formula  case  theory  remark  log10 of net reaction events per site per second at 150 °C, disregarding competing reactions  log10 of net reaction events per site per second at 250 °C, disregarding competing reactions  log10 of net reaction events per site per second at 350 °C, disregarding competing reactions
a-SiO₂ (4.1 OH/nm²)  reaction O-H* + Ru(tmm)(CO)3 → O-Ru(CO)3(tmm·H)* (Ru(tmm)(CO)3 = tricarbonyl(trimethylenemethane)ruthenium) at a full inhibitor layer of phenylphosphonic acid (bound by PhPO3H2 + OH* → PC6H6O3* + H2O; 3.4 per nm²), less one molecule per cell,, 1.45 nm² slab cell, gas phase at 10 Pa  transition-state theory on optB88-vdW//r2SCAN+rVV10  not checked against measurements; one patch of a glass that a learned potential made; the product can fall back, so it assumes a further step that takes 1 s; the slab has a lower form; with estimated vibrations  -13.5  -13.7  -13.8